DFT results

With harmonic transition-state theory on optB88-vdW//rev-vdW-DF2, we obtain for the reaction H2* + I* → HI* + H* on Al-terminated θ-CuAl2(001) (remark: the same calculation in rev-vdW-DF2 missed its lab check on barriers; only an estimate, as no saddle converged) a log10 of the forward rate constant in s⁻¹ at 200 °C, per site at unit coverages of -3.2, a log10 of the forward rate constant in s⁻¹ at 300 °C, per site at unit coverages of -0.9, a log10 of the forward rate constant in s⁻¹ at 400 °C, per site at unit coverages of 0.7 and a log10 kb (s⁻¹ per site, unit coverages) at 300 °C of 13.0.

Calculations on an O atom (bonded to 4 In; 3.84 Å from the defect) at interstitial H (charge +1; as a hydroxyl; nearest metals In at 2.6 Å, In at 2.7 Å, In at 2.7 Å, Ga at 2.9 Å and In at 3.0 Å) in amorphous oxide with a metal composition of In:Ga:Zn = 10:1:1 with DFT-r2SCAN (remark: not checked against measurements; a learned potential made the glass; without the cell's charged background, about 0.2 eV higher per unit of positive charge; with the core hole its sign may differ) yield an initial-state contribution to the O 1s binding energy shift from the average over O atoms in the defect-free film of 0.26 eV and a ΔEB(O 1s, initial state) with respect to the same site in the defect-free cell of -0.02 eV.

Calculations on substitutional Zn neighboring substitutional Ga in Si (elemental silicon) (lowest-energy configuration for each charge state) with DFT-r2SCAN yield a relaxation volume in charge state -1 with the Fermi level at the valence band maximum of 6.4 Å3, a relaxation volume in charge state -1 with the Fermi level at the conduction band minimum of 9.3 Å3, a formation energy shift per percent of tensile biaxial (001) strain, q = -1, at EF = EV of -49 meV/%, a minimum ∂E_form/∂ε over orientations, uniaxial tension along [110] with lateral relaxation, charge state -1, Fermi level at Ev of -68 meV/% and a maximum strain derivative of the defect formation energy over orientations, uniaxial tension along [110], charge state -1, Fermi level at the VBM of 22 meV/%.

With DFT-PBEsol, we obtain for nitrogen atoms inserted at random interstitial positions in Ta (elemental tantalum) (space group Im-3m, No. 229) (N_defects/N_sites = 12.0/100) a density of states at the Fermi level of 0.86 states/(eV atom).

Calculations on the gas-phase reaction Lu(NMe2)3 → LuH(NMe2)2 + MeN=CH2 with CCSD(T)//PBE0-D3(BJ) (remark: not checked against measurements; the saddle lies below the separated products) yield a ΔH‡ (298 K), one step of 98.0 kJ mol⁻¹.

Calculations on an O atom (bonded to 1 In, 1 Ga and 1 Zn; to 1 In, 1 Ga and 2 Zn without the defect; 2.70 Å from the defect) at an O vacancy (charge +2; the missing O was bonded to 3 In and 1 Ga; nearest metals Ga at 2.1 Å, In at 2.4 Å, In at 2.4 Å, In at 2.6 Å and In at 3.1 Å) in amorphous InGaZnO4 of low density (5.53 g/cm³) with DFT-r2SCAN (remark: such values missed their lab check; a learned potential made the glass) yield a ¹⁷O quadrupolar coupling constant C_Q of 2.98 MHz and an asymmetry parameter η of the electric field gradient tensor of 0.66.

With HSE06 on r2SCAN geometries, we obtain for the recoil ejection of Si(CH3)2 from the surface of amorphous SiO2 with 4.1 Si-CH3 per nm² (kick along the outward normal to the group Si(CH3)2 as a whole, which has 2 Si-O bonds to the surface and whose Si lies 2.64 Å below the highest atom, 1.45 nm² cell at 0 K) (remark: not checked against measurements; a learned potential made the glass) a neutral Si(CH3)2 removal energy at frozen geometry of 10.67 eV.

With DFT-r2SCAN, we obtain for a threefold-coordinated Si atom bonded to two O and one Si near the interface of SiO2 on Si0.75Ge0.25(110) strained to the in-plane lattice constant of Si (1.4 Å into the amorphous SiO2 from interface 1, total charge -1, reaction: Si-H + H in a bond of the channel → bare Si + H2) (remark: one path at one site in one model; the bonds that change differ from those named; the products have a lower arrangement; the same calculation in HSE06 missed its lab check) a reverse barrier of 0.63 eV and an energy of reaction (final minus initial state) of 1.45 eV.

With ωB97M-V/SMD//B3LYP-D4 with 12 explicit outer waters plus a DLPNO-CCSD(T) correction found without them, we obtain for the deprotonation of [SnCl2(OH)2(H2O)2] to [SnCl2(OH)3(H2O)]⁻ and H⁺ in aqueous solution (remark: the same calculation in ωB97M-V/SMD missed its lab check; the method's mean absolute error on like measurements is 1.9 log units) a −log Ka at 25 °C of 2.6.

Calculations on thermal ALD of Ir on Ir(211) using CpIr(COD) and HCOOH (doses: 10 Pa for 2 s then 100 Pa for 10 s, with 5 s purges, cod: 1,5-cyclooctadiene) with a mean-field microkinetic model on rev-vdW-DF2 (worse than guessing on published processes) (remark: this model missed its lab check; every site acts as a step edge in the model; the model has no sink for the precursor's carbon, so any that stays limits growth; no growth of Ir, with solid C favoured; that may be false, as this functional puts deposition too far uphill) yield a net per-cycle Ir growth at 100 °C of 0.00 atoms/nm², a net per-cycle Ir growth at 200 °C of 0.00 atoms/nm² and a net per-cycle Ir growth at 300 °C of 0.00 atoms/nm².

With harmonic transition-state theory on RPBE//rev-vdW-DF2, we obtain for the bond-breaking step that turns adsorbed CH3N(CH3)CHCH2 into adsorbed CH3N(CH3)CCH2 plus hydrogen adatom on Al/Ni-terminated NiAl(110) (remark: the reactant is unbound in this method, so this means little) a log10 k_fwd (s⁻¹) at 200 °C of 3.2, a log10 k_fwd (s⁻¹) at 300 °C of 5.0 and a log10 k_fwd (s⁻¹) at 400 °C of 6.3.

Calculations on the reaction SiClOC(CH3)(CHC(CH3)(O))* → acac* + SiCl* on Sc/Si-terminated ScSi(010) (axes c < a < b) (acac: acetylacetonate) with r2SCAN+rVV10//rev-vdW-DF2 (remark: not checked against measurements; the program warned about an electronic state; a bond is so stretched that an adsorbate may be little more than its pieces) yield a ΔE_rxn (species adsorbed separately) of -0.56 eV.

With a collision-limit estimate on ωB97M-V//PBE0-D3(BJ), we obtain for the gas-phase reaction BBr3(NH3) → BBr3 + NH3 (remark: not checked against measurements) a maximum possible log10 k∞ at 200 °C, k∞ in s⁻¹ of 5.5, a maximum possible log10 k∞ at 300 °C, k∞ in s⁻¹ of 7.7 and a maximum possible log10 k∞ at 400 °C, k∞ in s⁻¹ of 9.1.

Calculations on a gain peak (mostly the O-H stretch of weakly hydrogen-bonded OH bonded to two Al) in the infrared difference spectrum (after less before, reacting groups only, field normal to the surface, 20 cm-1 line width) of the step O-H* + O-HfCl3* → (O)2HfCl2* + HCl (earlier: HfCl4 binds at O-H and loses Cl as HCl) on hydroxylated α-Al2O3(0001), with 15.3 bridging OH per nm² (1.4 nm² cell) with r2SCAN+rVV10 (remark: not checked against measurements; the product may have lower forms) yield an IR intensity increase ΔI per cell, as one line of the same peak height of 88 km/mol.

With r2SCAN + defect scattering theory, we obtain for Ni on the vanadium site in VSi2 (vanadium disilicide) (space group P6222, No. 180) (remark: not checked against measurements; only the initial slope, as a whole at.% may add far less) an average residual resistivity per at.% over crystal directions, dilute limit of 74.1 μΩ cm per at.%, an a-axis residual resistivity per atomic percent in the dilute limit of 92.0 μΩ cm per at.% and a c-axis residual resistivity per atomic percent in the dilute limit of 38.4 μΩ cm per at.%.

Calculations on interstitial H near the interface of amorphous ZrO2 on amorphous Al2O3 (3.3 Å into the amorphous ZrO2 from interface 1, bonded to 1 O at charge +1, bonded to 2 Zr at charge -1) with DFT-HSE06 (remark: one site in one model) yield a spin-only total magnetic moment of the supercell, charge state 0 of 1 μ_B, a H–Zr bond length, the shortest bond of the H atom, in charge state 0 of 2.242 Å, an IAO charge of the H atom, charge state 0 of 0.01 e and a largest local magnetic moment by Hirshfeld analysis, on H, charge state 0 of 0.43 μ_B.